Computed values

RPBE on rescaled PBEsol geometries predicts that adsorbed atomic O on the (110) surface of RuAl in Pm-3m (unreconstructed, with the step along [1-11], on the vicinal (5 4 -1) surface with terraces 10.9 Å wide, one O per 10.3 Å of step, with O at the step, bonded to 1 Al of the step's edge, 1 Al of the terrace and 1 Ru of the step's edge) (remark: not checked against measurements) has a relative energy ΔE with respect to the most favorable terrace site of -0.01 eV.
HSE06 at r²SCAN's lattice predicts that the Te–H complex (Te_{As}–Hᵢ) in AlAs (charge 0, C3v symmetry, local vibrational mode: the 2nd highest of 2, a bend or wag of H across its bond to Al, 2-fold degenerate) has a vibrational wavenumber in the harmonic approximation using a cell with 64 sites and a single k point of 770 cm-1.
DD-r²SCAN gives Zn on Al's site in α-Al2O3 in R-3c (net spin 1 μB at charge 0 and 0 μB at charge -1) (remark: such values missed their lab check) a vertical PL energy, conduction band electron captured by the defect at q = 0 of 6.57 eV, a vertical electron photoionization energy of the defect in charge state -1 of 9.35 eV, a photon energy of vertical emission on hole capture at charge -1, if radiative of 0.80 eV and a Franck-Condon photoionization energy for hole release from charge 0 of 3.58 eV.
PBEsol predicts that a 4-atom Re cluster on θ-TaN(0001), with a full layer of NH in the places of the next N (remark: an idealized termination; the same calculation in r2SCAN+rVV10 missed its lab check; reactions weren't searched for, so a lower one may exist) has an energy difference E(surface bonds broken) − E(lowest intact form) of -4.29 eV.